Calculated properties

HSE06 predicts that W-site Ca in free-standing 2H-WSe₂ single layer (remark: such values missed their lab check) has a transition level above valence band (0/-1) of 0.88 eV, a transition level below conduction band (0/-1) of 1.20 eV, a transition level relative to the vacuum level (0/-1) of -4.60 eV, a transition level above valence band (-1/-2) of 1.91 eV, a transition level below conduction band (-1/-2) of 0.17 eV and a transition level relative to the vacuum level (-1/-2) of -3.57 eV.

r2SCAN+rVV10 predicts that a surface W atom (bonded to 10 W, and to O of the adsorbate; 0.1 Å above the adsorbate-free surface's top heavy atom; one of 2 alike) beside intact adsorbed butanal on bare W(110) (coverage 0.88 per nm²) has a shortest bond length W-W of 2.71 Å, a longest bond length W-W of 3.20 Å and a bond length W-O (to the adsorbate) of 2.26 Å.

HSE06 predicts that S on O's site next to Zr on Si's site in α-quartz SiO2 (space group P3221) (charge -1, spin 1/2, about C1 symmetry, nucleus: Si with 3 O at 1.63 Å and 1 S at 2.02 Å, 3.37 Å from the atom with the most spin) (remark: the isotropic part lacks core polarization) has an isotropic ²⁹Si hyperfine coupling a of 0.94 MHz and an axial ²⁹Si hyperfine coupling b (A∥ = a + 2b) of -2.43 MHz.

DD-r2SCAN predicts that hafnium incorporated on the aluminum sublattice neighboring interstitial hydrogen (Hf_{Al}–Hᵢ) in α-Al₂O₃ (total magnetic moment 0 μB for q = +2 and 1 μB for q = +1, metastable configuration at q = +1) (remark: one charge is never the lowest (negative U); the pair isn't bound at some charges; from an extrapolated curve; such barriers missed their lab check, and real ones can be far lower) has a classical capture barrier from the configuration-coordinate curves (electron capture at charge +2) of 0.34 eV.